Mo(110)-(2×1) with 0.5 ML of O in threefold hollow sites, surface Mo atom (bonded to H, O and 10 Mo, and to Cl of the adsorbate; 1.1 Å below the adsorbate-free surface's top heavy atom) beside reacted HCl (split into Cl (on Mo) and H (on Mo)), areal coverage of 0.89 per square nanometer by r²SCAN on r²SCAN+rVV10 geometries (remark: other products may be lower) => ground-state partial charge on Mo from Bader analysis 0.64 e, Mo Bader charge (core-hole state, incl. hole charge) 0.18 e
Co substituting for Si at the coincidence interface of B20 CoSi(001) with Ti-terminated TiN(111), one antisite atom per 1.15 nm², matched at 6:15 surface cells, rotated by 0°, TiN strained by 1.5% and -2.4% by RPBE (remark: the same calculation in r2SCAN missed its lab check; an idealized interface, with no sites tried inside the TiN; the interface was relaxed in a higher electronic state; the conductor would break within itself first) => ΔW_sep per antisite (Rice–Wang), antisite on the CoSi fracture surface, negative if embrittling 0.45 eV
interstitial fluorine at the commensurate interface between Ti(0001) and silicon-terminated CoSi₂(111), lowest-energy interstitial configuration, solute areal density 1/(0.86 nm²), 7-to-12 surface-cell match at 10.9° rotation, Ti strained -2.2% and -2.2% to fit by DFT (r2SCAN) (remark: not checked against measurements; an idealized interface, with no sites tried inside the Ti; the partner has distorted; the host has moments that may be an artifact; the interface was relaxed in a higher electronic state) => ΔE for moving the solute from an interstitial site in bulk CoSi₂ to the segregation site (negative = downhill) -4.56 eV
first intermediate in the aqueous cleavage of the Si-N bond of Si(SiH3)(NH2)2-NHSiH3 (a cluster model of silicon-rich nitride) by water, 3 further explicit waters, in pure water, associative path; at this point: adduct by ωB97M-V/SMD//B3LYP-D4 => Wiberg bond index (WBI) for the Si-N bond to the departing group 0.76, q_IAO(central Si) 1.39 e, IAO charge on the leaving N -1.17 e, Si-O Wiberg bond order (new bond) 0.55
CuAu-ordered Ga₀.₅Al₀.₅As (P4̄m2, tetragonal), Hf_Al, atomically ordered alloy by DD-RSH-CAM (remark: spin-orbit coupling matters here, and is left out; less sure for a partly filled d or f shell; this method missed its lab check) => (+1/0) thermodynamic transition level above the valence band edge 1.50 eV, (+1/0) thermodynamic transition level below the conduction band edge 0.53 eV
dissociative attachment of a free electron to CFI₃ (gas phase, products CI₃⁻ and F) by PBE0-D3(BJ)//ωB97X-D3(BJ) (remark: not checked against measurements) => thermodynamic energy threshold E_thr at 0 K 1.76 eV
one adsorbed W atom on the bare (101̄0) surface of GaN by r²SCAN+rVV10 (remark: a lower site may have been missed; the adatom is metastable, as it's lower once it enters or rearranges the surface; functionals disagree on its spin) => d_min(adatom–N) at the lowest-energy adsorption site 1.91 Å, perpendicular height over the clean surface's highest atom, in the most favorable site 1.18 Å, Bader charge in the most favourable adsorption site 1.19 e, unsigned Hirshfeld spin moment of the adatom in its ground-state adsorption site 1.76 Bohr magnetons
F atom transfer from adsorbed SiHF to the Si-terminated (112) surface of tetragonal WSi₂, leaving SiH* by optB88-vdW//rev-vdW-DF2 (remark: not checked against measurements; the surface itself rearranges) => reaction energy with each species adsorbed separately -0.32 eV
fourth transition state in the aqueous cleavage of the Si-N bond of Si(NH2)3-NHSiH3 (a cluster model of silicon nitride) by acetic acid, 3 further explicit waters, etchant at 1 mol/L, associative path; at this point: H transfer by B3LYP-D4/C-PCM => Si–N distance to the leaving group 1.921 Å, magnitude of the imaginary vibrational frequency 489 cm^-1
AlN, B_Al, N↑ − N↓ equivalent to 1 μB at q = +1 and 0 μB at q = 0 by DFT (r2SCAN) (remark: from an extrapolated curve; such values missed their lab check) => E(q = +1, Req of q = 0) − E(q = +1, Req of q = +1) 1.45 eV, Huang–Rhys S of the final charge state +1 after a vertical transition at the geometry of charge state 0 28
amorphous oxide of In and Zn in the atomic ratio 1:3, O atom (neighbours Zn at 2.05 Å (which has 4 O), Zn at 2.05 Å (4 O), Zn at 2.13 Å (3 O), In at 2.16 Å (5 O); 1.91 Å from the defect) at an O vacancy (charge 0; the missing O was bonded to 1 In and 3 Zn; nearest metals Zn at 1.4 Å, Zn at 1.8 Å, In at 2.0 Å, Zn at 2.5 Å and Zn at 3.1 Å) by LAK ΔSCF on r²SCAN geometries (remark: not checked against measurements; a learned potential made the glass; the structure isn't a minimum in HSE06) => O 1s core-level shift (CLS) from the mean O binding energy in the pristine film -0.18 eV
Sn-alloyed polar Pca2₁ HfO₂ with Sn on 18.8% of cation sites, cell and ions relaxed to zero stress, single Hf₂₆Sn₆O₆₄ SQS cell, single-domain state, 1 along the long axis, 3 along P measured from the fluorite phase by DFT-LDA (remark: not checked against measurements) => stiffness tensor element c44 93 GPa, stiffness tensor element c55 85 GPa, stiffness tensor element c66 133 GPa
methylated amorphous SiO₂ with 2.8 Si-CH₃/nm² and 1.4 OH/nm² (model of SiOCH), tricarbonyl(1,3-cyclohexadiene)ruthenium adsorbed on a full inhibitor layer of butylphosphonic acid (bound by BuPO3H2 + OH* → PC4H10O3* + H2O; 0.7 per nm²), 1.45 nm² of surface per supercell by r²SCAN+rVV10 (remark: one patch of a glass that a learned potential made; the slab may have a lower form) => nearest-neighbor distance from the molecule's C to surface O 2.98 Å, elevation of the precursor's Ru above the highest non-hydrogen atom of the undisturbed layer 1.2 Å, Bader net charge of the adsorbate -0.01 e
gas-phase silylation reaction Rh(CH₂CHCH₂)(CO)₂ + SiH₄ → Rh(SiH₃)(CO)₂ + CH₃CHCH₂ by ωB97X-D3(BJ) => d(Rh-C) for the reacting bond of reactant 1 2.17 Å, MBO(Rh–C) for the reacting bond in the first reactant 1.51, Hirshfeld partial charge on the Rh atom of the first reactant 0.16 e, H–Si bond length (reacting bond, second reactant) 1.48 Å, H–Si Mayer bond order in the second reactant (reacting bond) 0.96
Ta₂C (P3̄m1, trigonal), Va_Ta[0], μ_Ta taken from the elemental phase by r²SCAN+rVV10 on rescaled r²SCAN geometries (remark: not checked against measurements) => energy of formation 5.6 eV
electron-induced loss of a singly charged fluorine cation from gas-phase PbF₂ leaving neutral PbF and 2 free electrons by B2GP-PLYP-D3(BJ)//ωB97X-D3(BJ) (remark: not checked against measurements) => thermodynamic energy threshold E_thr at 0 K 21.79 eV
the sublimation 1/2 Cu2(C7H12N3)2(s) → CuC7H12N3(g) (C7H12N3 has SMILES C1CN=C2[N-]CCCN2C1), molecular crystal, space group P21/c, 2 formula units per primitive cell by rev-vdW-DF2 (remark: this method missed its lab check on differences between like compounds; this functional's sublimation energies depend on the pseudopotentials) => vibrationless sublimation energy Δ_subE at 0 K 308.1 kJ/mol, ΔH_subl at T = 298 K 301.7 kJ/mol
ordinary oxygen site in the vicinity of the interface of amorphous Al₂O₃ on amorphous InGa₃Zn₂O₈, 0.4 Å into the amorphous Al2O3 from interface 2, total charge +1, reaction: O-H → H on another O, sought towards the channel's middle by r²SCAN + transition-state theory with a kT/h prefactor (remark: one path at one site in one model; not checked against measurements) => log10 k_−1 (k_−1 in s⁻¹, reverse step, ZPE-corrected) at 125 °C 2.7, log10 k_−1 (k_−1 in s⁻¹, reverse step, ZPE-corrected) at 400 °C 7.1
amorphous Si₃N₄ (NH₂: 4.3 nm⁻², NH: 4.3 nm⁻²), surface N atom (bonded to N and 2 Si; 4.0 Å below the adsorbate-free surface's top heavy atom) beside reacted XeF2 (split into Xe (with no bond to the surface) and 2 × F (on Si)), areal coverage of 0.86 per square nanometer by HSE06 ΔSCF on r²SCAN+rVV10 geometries (remark: its lab check passed, but had no case like this; one small patch, and a learned potential made the glass; the surface is metastable, as it has a lower form; other products may be lower) => N 1s XPS binding energy referred to the vacuum level of the surface before adsorption and calibrated to a single measured peak 402.24 eV, N 1s BE shift from the substrate signal 1.17 eV
HfO2/SiO2 on Si(001) (model 2), model's 3 O atoms bonded to two Hf and one Si in the amorphous SiO2 on the channel's upper face in a stack by PBEsol on HSE06 geometries (remark: atoms' shifts narrowly missed their lab check; one small model of the interface) => mean O 1s core-electron binding energy (CEBE) shift in the initial-state picture, relative to the mean CEBE inside the amorphous SiO₂ atop the channel 0.20 eV, minimum O 1s core-electron binding energy (CEBE) shift in the initial-state picture, relative to the mean CEBE inside the amorphous SiO₂ atop the channel 0.04 eV, max ΔBE_initial(O 1s) vs. the interior average of a-SiO₂ on the upper channel surface 0.40 eV
pair of neutral Ag and Pb atoms in vacuum, lowest electronic state obtained, classical binary collision, repulsive part of the potential only, energy in the centre-of-mass frame by scalar-relativistic MP2 (remark: not checked against measurements) => MTCS at 100 eV 5.80 Å², MTCS at 300 eV 3.85 Å²
B20 BeAu, relaxed using the r2SCAN functional by r²SCAN + spin-orbit coupling => ρ₀ × λ, isotropic constant electron mean free path 15.0 ×10⁻¹⁶ Ω m²
ZnEt2 adsorbed on amorphous Si2N2O with 1.7 NH2, 3.4 OH and 3.4 NH per nm², undissociated, 0.85 molecules/nm² by r²SCAN+rVV10 (remark: one small patch, and a learned potential made the glass; the surface is metastable, as it has a lower form) => total Bader charge summed over the adsorbate atoms, net of nuclear charge -0.01 e, vacuum level shift ΔE_vac due to adsorption 0.27 eV
metathesis reaction TiF₄ + SiH(CH₃)₃ → TiHF₃ + SiF(CH₃)₃ in the gas phase by ωB97M-V//ωB97X-D3(BJ) (remark: not checked against measurements) => enthalpy of reaction at 298 K 34.5 kJ/mol, free enthalpy of reaction ΔrG at 100 °C and 1 bar 29.4 kJ/mol, free enthalpy of reaction ΔrG at 200 °C and 1 bar 28.1 kJ/mol, free enthalpy of reaction ΔrG at 300 °C and 1 bar 26.6 kJ/mol, free enthalpy of reaction ΔrG at 400 °C and 1 bar 25.2 kJ/mol